First-principles data

At the VASP (PBE-D3) level, SiO2 of zeolite framework type ATO at a temperature of 335 K and a pressure of 8 bar (Xe, single gas) shows a barrier to molecular transport through the crystal of 0.660 RT and a log10 of the Henry adsorption constant in mmol/(g bar) of 1.51.